First-principles data

At the DFT (r2SCAN) level, monoclinic BaAl2TeO6 (C2/c, monoclinic) shows a highest phonon frequency of 880 cm-1, a highest longitudinal phonon frequency at gamma of 877 cm-1, a mean phonon frequency of 385 cm-1, a Debye temperature of the mean phonon frequency of 739 K, a widest phonon gap of 125 cm-1 and a zero point energy of 71.7 meV/atom. According to hybrid DFT (HSE06), triclinic K2In2B2P4O16(OH)2 (P-1, triclinic) has an electronic permittivity of 2.52, a refractive index of 1.59, a birefringence of 0.016, a reflectance below the gap of 0.052 and an electronic polarisability of 29.0 Å³ per formula unit. According to DFT (r2SCAN), orthorhombic Zn4MnSe4S (Imm2, orthorhombic) (temp. 300 K) has a cubic forces at classical thermal displacements percent of harmonic of 22, a four phonon percent of heat carrying phonons scattering of 14 and a tunnelling percent of conductivity of 2. At the DFT (r2SCAN) level, Li8NbO6 (P-1) (remark: without LO-TO splitting) shows a highest zone-center phonon of 686 cm⁻¹. At the r²SCAN and HSE06 level, hexagonal Y3MnAlS7 (P6_3, hexagonal) shows a largest longitudinal e of 1.14 C/m², a largest longitudinal d of 13.5 pC/N, a largest shear d of 12.6 pC/N, a size of hydrostatic d of 7.7 pC/N, a largest longitudinal g of 83.8 mV m/N and a largest thickness coupling k2 of 8.0 %. At the hybrid DFT (HSE06) level, monoclinic CuPdZr2F11 (C2/m, monoclinic) shows an electronic permittivity of 4.16, a refractive index of 2.04, a birefringence of 1.124, a reflectance below the gap of 0.117 and an electronic polarisability of 27.0 Å³ per formula unit. At the r²SCAN+U level, Mg2MoO4 (P4122) (at 300 K) shows a cubic forces at classical thermal displacements percent of harmonic of 16, a four phonon percent of heat carrying phonons scattering of 2 and a tunnelling percent of conductivity of 4. At the r²SCAN+U level, tetragonal Sr2MnSbO6 (I4/m, tetragonal) (temp. 300 K) shows a cubic forces at classical thermal displacements percent of harmonic of 15, a four phonon percent of heat carrying phonons scattering of 10 and a tunnelling percent of conductivity of 9. At the r²SCAN+U level, triclinic LaNiO2(O2) (P-1, triclinic) shows a mean on site force constant (La) of 153 N/m, a mean on site force constant (Ni) of 426 N/m and a mean on site force constant (O) of 209 N/m. At the r²SCAN+SOC level, holes in the valence band of rhombohedral BaCa6V4O17 (R-3m, rhombohedral) (remark: The holes are so heavy that they may hop rather than move in bands, which the calculation assumes) shows a Seebeck coefficient at 900 K (doping 1e+18 per cm³) of 794 μV/K, a Seebeck coefficient at 900 K (doping 1e+19 per cm³) of 595 μV/K, a Seebeck coefficient at 900 K (doping 1e+20 per cm³) of 396 μV/K and a Seebeck coefficient at 900 K (doping 1e+21 per cm³) of 192 μV/K. At the r²SCAN+rVV10 level, monoclinic Ta3SBr7 (Cm, monoclinic) (temp. 300 K) shows a frequency below which heat is carried in 100 nm grains (50%) of 42 cm-1 and a frequency below which heat is carried in 100 nm grains (90%) of 111 cm-1. At the r²SCAN+U and HSE06 level, orthorhombic KNiPO4 (Pna2_1, orthorhombic) shows a largest longitudinal e of 0.33 C/m², a largest longitudinal d of 5.5 pC/N, a largest shear d of 7.4 pC/N, a size of hydrostatic d of 0.6 pC/N, a largest longitudinal g of 89.6 mV m/N and a largest thickness coupling k2 of 1.8 %.